When Sn3FeNi12 in P4/mmm is calculated with GGA-PBEsol, the magnetic moment is 0.3 μB/atom.
When NiCrHf2 in P4/mmm is calculated with r2SCAN+rVV10, the magnetic moment is 0.4 μB/atom.
When Rb2CsAsO4 in I-42m is calculated with HSE, the electron effective mass m* is 0.41 m_0.
We ran LDA on C6H4F4Cl2N2 in P-1 (remark: doubtful) and found that its hole effective mass m_h* harmonically averaged over directions is 2.358 m_0.
We ran PET-OMAD-S (machine-learned potential) on ZnMg5STe5 in P3m1 and found that its heat of formation is -0.8 eV atom⁻¹.
We ran GGA-PBEsol on Ir3Fe in Pm-3m (+1.6% [001] uniaxial strain) (remark: doubtful) and found that its MAE (positive for easy axis) is -1.419 meV per atom and its volumetric magnetocrystalline anisotropy K_mc (positive for easy axis, negative for easy plane) is -16.88 MJ/m³.
When Na2ThSb2 in P-3m1 (+2.25% shear strain between [1-100] and [11-20]) is calculated with HISS (remark: doubtful), the electron effective mass m* is 0.56 m_0.
We ran optB86b-vdW on Ga2Ru3Mo3 in R3m and found that its density of electronic states g(E) within roughly 0.2 eV on either side of the Fermi level is 0.498 states/eV per atom.
We ran SevenNet-0 (machine-learned potential) on Pt2Ni6La4SiGe7 in I-42m and found that its bulk elastic modulus is 117 GPa.
When Ba5P2OSe in P4/mmm is calculated with HSE, the ρ is 4.636 g/cc, the average nearest-neighbor distance is 2.991 Å, the a is 5.016 Å, the c is 12.01 Å and the average of the 9 shortest interatomic distances from the P site is 3.535 Å.
When Cu7Ti2 in Fmmm is calculated with optB86b-vdW, the computed energy band gap is 0.0 eV.
When RhSn2 in Cmce (+1% biaxial strain in the (010) plane) is calculated with TM, the density of electronic states g(E) within roughly 0.4 eV on either side of the Fermi level is 0.386 states/eV per atom.